RPBE predicts that W incorporated on the Si sublattice where Si-terminated CoSi2(111) meets Ta-terminated WC-type TaN(0001) in a coincidence lattice (one solute atom per 0.86 nm², matched at 7:12 surface cells, rotated by 10.9°, TaN strained by -2.2% and -2.2%) (remark: not checked against measurements; an idealized interface, with no sites tried inside the TaN; may depend strongly on the coverage; the solute relaxes over 1 Å off that site) has a segregation energy at the most stable site, relative to a substitutional site in bulk CoSi2 (negative = favorable segregation) of -0.35 eV.
HSE06 ΔSCF on r2SCAN geometries predicts that a Zn atom (neighbours O at 1.87, 1.95 and 2.14 Å; H at 1.57 Å; nearest metal Zn at 2.82 Å; 1.57 Å from the defect) at interstitial H (charge -1; as H on metal; nearest metals Zn at 1.6 Å, In at 1.9 Å, Zn at 2.1 Å, Zn at 2.6 Å and Zn at 3.2 Å) in amorphous In-Zn oxide (In:Zn = 1:2) (remark: not checked against measurements; a learned potential made the glass; usually not the lowest form at this charge; without the cell's charged background, about 0.2 eV higher per unit of positive charge) has a XPS chemical shift ΔEb of the Zn 2p level relative to its mean in the defect-free film of -0.03 eV.
r2SCAN on HSE06 geometries predicts that O-site N complexed with Al-site Si in sapphire (Al2O3) (charge -1, spin 1/2, about C1 symmetry, nucleus: O with 3 Al at 1.77 to 1.89 Å, 2.49 Å from the atom with the most spin) (remark: this charge is never the stable one; in a test radical the isotropic part was over 25% off the all-electron value) has an isotropic part of the ¹⁷O hyperfine tensor of -107 MHz and an anisotropic part b of the ¹⁷O hyperfine interaction (A∥ = a_iso + 2b) of -12.7 MHz.
rev-vdW-DF2 with spin-orbit coupling gives a bilayer of ZrSSe (S-Zr-Se from the bottom) on PtSe2 in AbC AbC stacking (sites lettered from the bottom, anions in capitals, strained to a common lattice) (remark: not checked against measurements) an E_VBM − E_vac (top-side vacuum, k at 0.21 of Γ→K) of -5.674 eV, a fraction of the VBM state localized on layer 1 from the bottom of 90 %, a fraction of the VBM state localized on layer 2 from the bottom of 10 %, an E_CBM(M) − E_vac (top side) of -5.394 eV, a layer-resolved CBM weight (layer 1, numbered bottom to top) of 2 % and a layer-resolved CBM weight (layer 2, numbered bottom to top) of 98 %.
r²SCAN predicts that a Zn atom (bonded to 4 O; 3.91 Å from the defect) at an O vacancy holding two H (charge +2; as one H on metal and a hydroxyl; the missing O was bonded to 2 Ga and 1 Zn; nearest metals Zn at 1.7 Å, Ga at 1.8 Å, Ga at 3.0 Å, Ga at 3.1 Å and Ga at 3.6 Å) in amorphous gallium zinc oxide with an atomic Ga:Zn ratio of 1:1 (remark: not checked against measurements; a learned potential made the glass; includes a lasting rearrangement of the glass; without the cell's charged background, about 0.2 eV higher per unit of positive charge; with the core hole its sign may differ) has a ΔEB(Zn 1s, initial state) with respect to the pristine-film Zn average of -0.01 eV and a change in the atom's initial-state Zn 1s binding energy on introducing the defect of -0.09 eV.
LAK on r2SCAN geometries gives an O atom (bonded to 2 In and 2 Zn; 2.87 Å from the defect) at an O vacancy (charge +2; the missing O was bonded to 2 In and 2 Zn; nearest metals Zn at 2.1 Å, Zn at 2.2 Å, In at 2.3 Å, In at 2.8 Å and In at 3.3 Å) in amorphous In-Zn oxide (In:Zn = 1:1) (remark: such values missed their lab check; a learned potential made the glass) a ¹⁷O quadrupolar coupling constant C_Q of 2.26 MHz.
ωB97X-D3(BJ) predicts that the gas-phase reaction HfCp2Cl2 + Si(OH)(NH2)3 → Hf(OSi(NH2)3)CpCl2 + CpH (second reactant: a molecular model of a silanol on nitride; surface modeled: silicon nitride) (remark: the new group bends back onto the metal, which a surface may not allow) has a ΔS_rxn at 298 K and 1 bar of -12.4 J/(mol K) and a change in zero-point energy on reaction of -0.4 kJ mol⁻¹.
optB88-vdW//rev-vdW-DF2 gives Al(CH3CH(CH2)CH3)Cp adsorbed on Al/Cu-terminated θ-CuAl2(101) (remark: the same calculation in rev-vdW-DF2 missed its lab check) a reaction energy of formation from solid aluminum, gaseous CH4 and gaseous H2 of 7.09 eV.
rev-vdW-DF2 predicts that a single sulfur adatom supported on monolayer ZrS2 in the 1T phase (remark: not checked against measurements) has an E_ads (vs. isolated atom, negative = bound) of -2.481 eV.
r2SCAN+rVV10 gives the etch step *Ti + *OH + HCl(g) → *Ti-Cl + H2O(g) (HCl turning OH into H2O; once the site has reacted with 1 HCl) on unmodified anatase TiO2(001) (1.28 nm² cell) (remark: the path doesn't form the gaseous product; the saddle covers only a later part of the step; the surface is metastable, as it has a lower form) a q_Bader(O, reacting atom) at the TS of -1.17 e, a q_Bader(Cl, reacting atom) at the TS of -0.32 e and a q_Bader(H, reacting atom) at the TS of 0.38 e.
optB88-vdW on rev-vdW-DF2 geometries gives an ordered monolayer of the alcohol C18H38O (R-OH → RO* + ½ H2, R = octadecyl) on bare Co(0001) substrate (remark: not checked against measurements; a small difference, which magnifies errors) a reaction energy per additional molecule as coverage goes from 3.81 to 4.76 nm⁻² (negative if favourable) of -2.9 eV and a reaction energy per additional molecule as coverage goes from 4.76 to 5.44 nm⁻² (negative if favourable) of -1.8 eV.
r2SCAN+rVV10 predicts that the reaction N2H4(g) + C2H5* → N2H3* + C2H6(g) (exchange with a surface group; the molecule's H atom bonds to the surface group's C atom, and the rest of the molecule stays on the surface) at a surface Ga atom on otherwise clean GaN(10-10) (a neighbouring N bears H, 1.32 nm² cell) has a transition-state interatomic distance of the H–C bond made in the reaction of 1.24 angstrom, a d(N–H) at the TS (bond cleaved) of 1.64 angstrom, a d(Ga–C) at the TS (bond cleaved) of 2.25 angstrom and a lower bound on the TS imaginary frequency of 536 cm-1.
DD-r2SCAN gives Si-site Ge complexed with Si-site Hf in β-Si3N4 (net spin 1 μB at charge -1 and 0 μB at charge -2, in a metastable form at charge -1) (remark: it has rearranged away from the named sites; one charge is never the lowest (negative U); such values missed their lab check) a vertical emission energy for recombination of a conduction band electron with the defect in charge state -1 of 1.93 eV, a vertical photoionisation energy for electron release from charge state -2 of 4.90 eV, an Eem for hole capture at q = -2 (vertical, if radiative) of 2.05 eV and a vertical photoionization energy for hole emission from charge state -1 of 5.02 eV.
ωB97M-V/SMD//B3LYP-D4 predicts that In–O bond breaking mediated by two HF in the In2O3 model compound In(OH)2(H2O)-OIn(OH)2(H2O) in water (3 further explicit waters, etchant at 1 mol/L, its parts already together, a path on which the metal first binds the new group) (remark: this method missed its lab check; includes the metal's uptake of water; the metal may hold too few waters; forms with a further bridge, which can be much lower, were left out) has a ΔE_elec of the reactant complex vs. separated reactants of -187.6 kJ mol⁻¹, an electronic energy change from the separated reactants to the first transition state (forming the In-F bond) of -160.4 kJ mol⁻¹, an electronic energy of intermediate I1 (bond retained, non-aqua ligand newly attached to the metal) measured from the separated-reactant limit of -190.8 kJ mol⁻¹, a ΔEel(TS2, In–F formation) vs. separated reactants of -167.2 kJ mol⁻¹, an electronic energy of the second reaction intermediate referenced to the free reactants (before bond cleavage, metal bearing a new non-water ligand) of -208.7 kJ mol⁻¹ and an electronic energy of the indium–oxygen bond cleavage transition state (TS3) referenced to the infinitely separated reactants of -164.6 kJ mol⁻¹.
harmonic transition-state theory on rev-vdW-DF2 predicts that the dissociation of adsorbed H2O2 into adsorbed OOH and H on CH2CHCH2-precovered Ir(111) (2.9 CH2CHCH2 per nm²) (1.03 nm² cell) (remark: this method missed its lab check on clean surfaces' barriers; any barrier to entering the layer is left out) has a common logarithm of the reaction probability per surface collision from the gas phase at 300 °C, layer blocking not included of -1.2.
r²SCAN predicts that O-site N complexed with Si-site P in ZrSiO4 (I4_1/amd) (charge -2, Cs symmetry) has a d(P–N) at the defect of 1.567 angstrom and a net μ_spin of 0 Bohr magnetons.